formula, symmetry, system, theory, remark, total magnetic moment per atom [μ_B/atom]
NiFeSe4, "P21/c, No. 14", -, BEEF-vdW, -, 0.09
SnAuU(11-20) surface, "P63/mmc, No. 194", film thickness 10.0 Å, BEEF-vdW, -, 1.06
Zn4Ni5Cr(110) surface, "P4/mmm, No. 123", film thickness 5.5 Å, HSEsol, -, 0.46
Mn2LaSiN(100) surface, "Cmcm, No. 63", film thickness 5.7 Å, N12, not the ground state, 0.59
GdCuO3, Pnma, "(100) surface, 9.4 Å film", HSE06, -, 1.40
CoAg2Cu3, P-3m1, -, PBEsol+SOC, -, 0.26
MnCoPtGa, -, "(110) film, about 8 Å thick, with Ir for the outermost Co", LDA, -, 1.07
Pt2FeTi, -, "(100)-oriented film, ~8 Å thick ({110} of the parent tetragonal lattice), outermost Fe replaced by Ru", LDA, -, 0.31
Co4Rh(110) surface, "I4/mmm, No. 139", film thickness 7.2 Å, PBEsol, -, 1.55
YFe4As2, P42/mnm, "(100) surface, 10.7 Å film", HSE06, -, 1.52
Co5BSi2(101) surface, "I4/mcm, No. 140", film thickness 9.6 Å, r2SCAN, -, 0.69
PrAsO4, "I41/a, No. 88", -, OFR2, -, 0.33